Calculated properties

PET-MAD-S 1.6 (machine-learned potential) gives ZrMoN2 (No. 187) a Hill shear modulus of 150.1 GPa, an E_Hill of 365.8 GPa, a second-order elastic constant C11 of 420.6 GPa, a second-order elastic constant C12 of 148.3 GPa, a second-order elastic constant C13 of 85.02 GPa and a second-order elastic constant C33 of 469.8 GPa. PBEsol gives ordered Al0.5Ga0.5As (No. 156) (1 + 1 superlattice) a Hill shear modulus of 39.26 GPa and an E_Hill of 99.58 GPa. PET-OMat-S (machine-learned potential) gives V3Mn3SnPb (No. 187) (1 + 1 superlattice) a Hill shear modulus of 54.29 GPa, an E_Hill of 138.6 GPa, a second-order elastic constant C11 of 157.3 GPa, a second-order elastic constant C12 of 69.42 GPa, a second-order elastic constant C13 of 63.75 GPa and a second-order elastic constant C33 of 233.6 GPa. MEAM (force field) gives MnCo2Ni (No. 156) a Hill shear modulus of 76.28 GPa, an E_Hill of 201.2 GPa, a second-order elastic constant C11 of 296.8 GPa, a second-order elastic constant C12 of 137.0 GPa, a second-order elastic constant C13 of 123.4 GPa and a second-order elastic constant C33 of 302.9 GPa.